DFT results

At the r²SCAN level, Sr<sub>2</sub>Mg<sub>2</sub>Ni<sub>15</sub> [#166] shows a mean Bader basin volume V<sub>Bader</sub> of Sr of 16.1 Å3, a mean Bader basin volume V<sub>Bader</sub> of Mg of 5.3 Å3 and a mean Bader basin volume V<sub>Bader</sub> of Ni of 14.1 Å3. At the r²SCAN level, CaGa<sub>5</sub> [#71] shows a mean Bader basin volume V<sub>Bader</sub> of Ca of 14.3 Å3 and a mean Bader basin volume V<sub>Bader</sub> of Ga of 20.9 Å3. According to r2SCAN+rVV10, spinel Lu<sub>2</sub>MgSe<sub>4</sub> has a mean Bader basin volume V<sub>Bader</sub> of Lu of 14.4 Å3, a mean Bader basin volume V<sub>Bader</sub> of Mg of 7.1 Å3 and a mean Bader basin volume V<sub>Bader</sub> of Se of 37.4 Å3. According to r2SCAN+U+rVV10, Cs<sub>3</sub>LiCu<sub>2</sub>Br<sub>8</sub> [#12] has a mean Bader basin volume V<sub>Bader</sub> of Cs of 39.1 Å3, a mean Bader basin volume V<sub>Bader</sub> of Li of 4.0 Å3, a mean Bader basin volume V<sub>Bader</sub> of Cu of 14.2 Å3 and a mean Bader basin volume V<sub>Bader</sub> of Br of 39.7 Å3. At the r²SCAN level, CoAl2 [Fd-3m] shows a mean Bader basin volume V<sub>Bader</sub> of Co of 24.3 Å3 and a mean Bader basin volume V<sub>Bader</sub> of Al of 7.4 Å3. According to r²SCAN, La<sub>2</sub>AgCuO<sub>2</sub>Se<sub>2</sub> [#115] has a mean Bader basin volume V<sub>Bader</sub> of Ag of 18.9 Å3, a mean Bader basin volume V<sub>Bader</sub> of La of 19.6 Å3, a mean Bader basin volume V<sub>Bader</sub> of Cu of 14.5 Å3, a mean Bader basin volume V<sub>Bader</sub> of O of 13.2 Å3 and a mean Bader basin volume V<sub>Bader</sub> of Se of 27.2 Å3. According to r²SCAN, LaBTeO5 [Pbca] has a mean Bader basin volume V<sub>Bader</sub> of La of 17.8 Å3, a mean Bader basin volume V<sub>Bader</sub> of B of 1.6 Å3, a mean Bader basin volume V<sub>Bader</sub> of Te of 18.0 Å3 and a mean Bader basin volume V<sub>Bader</sub> of O of 14.5 Å3. At the r2SCAN+U level, CuMgO₂ [I4₁/amd] shows a mean Bader basin volume V<sub>Bader</sub> of Cu of 9.3 Å3, a mean Bader basin volume V<sub>Bader</sub> of Mg of 4.4 Å3 and a mean Bader basin volume V<sub>Bader</sub> of O of 12.2 Å3. According to r2SCAN+rVV10, Ta<sub>3</sub>Te<sub>4</sub>Se<sub>2</sub> [#12] has a mean Bader basin volume V<sub>Bader</sub> of Ta of 15.0 Å3, a mean Bader basin volume V<sub>Bader</sub> of Te of 31.9 Å3 and a mean Bader basin volume V<sub>Bader</sub> of Se of 27.7 Å3. According to r²SCAN, CaAgAuAl<sub>2</sub> [#44] has a mean Bader basin volume V<sub>Bader</sub> of Ca of 14.3 Å3, a mean Bader basin volume V<sub>Bader</sub> of Ag of 25.0 Å3, a mean Bader basin volume V<sub>Bader</sub> of Au of 32.8 Å3 and a mean Bader basin volume V<sub>Bader</sub> of Al of 15.2 Å3. At the r²SCAN level, Na<sub>2</sub>Ni<sub>3</sub>Se<sub>4</sub> [#69] shows a mean Bader basin volume V<sub>Bader</sub> of Na of 10.7 Å3, a mean Bader basin volume V<sub>Bader</sub> of Ni of 15.3 Å3 and a mean Bader basin volume V<sub>Bader</sub> of Se of 28.9 Å3. According to r²SCAN, LaRh3P [I4mm] has a mean Bader basin volume V<sub>Bader</sub> of La of 19.3 Å3, a mean Bader basin volume V<sub>Bader</sub> of Rh of 17.8 Å3 and a mean Bader basin volume V<sub>Bader</sub> of P of 13.7 Å3. According to r2SCAN+rVV10, Fr2NaScAt6 [Fm-3m] has a mean Bader basin volume V<sub>Bader</sub> of Fr of 47.9 Å3, a mean Bader basin volume V<sub>Bader</sub> of Na of 9.7 Å3, a mean Bader basin volume V<sub>Bader</sub> of Sc of 11.9 Å3 and a mean Bader basin volume V<sub>Bader</sub> of At of 56.8 Å3. At the r2SCAN+rVV10 level, CdH<sub>2</sub>SCl<sub>2</sub> [#36] shows a mean Bader basin volume V<sub>Bader</sub> of Cd of 17.6 Å3, a mean Bader basin volume V<sub>Bader</sub> of H of 5.2 Å3, a mean Bader basin volume V<sub>Bader</sub> of S of 25.4 Å3 and a mean Bader basin volume V<sub>Bader</sub> of Cl of 30.1 Å3. According to r²SCAN, Ti<sub>2</sub>Co<sub>3</sub>Ga [#164] has a mean Bader basin volume V<sub>Bader</sub> of Ti of 9.4 Å3, a mean Bader basin volume V<sub>Bader</sub> of Co of 14.5 Å3 and a mean Bader basin volume V<sub>Bader</sub> of Ga of 13.2 Å3. At the r²SCAN level, Y2NiRh3Ge4 [P-4m2] shows a mean Bader basin volume V<sub>Bader</sub> of Y of 15.4 Å3, a mean Bader basin volume V<sub>Bader</sub> of Ni of 14.6 Å3, a mean Bader basin volume V<sub>Bader</sub> of Rh of 20.3 Å3 and a mean Bader basin volume V<sub>Bader</sub> of Ge of 16.5 Å3.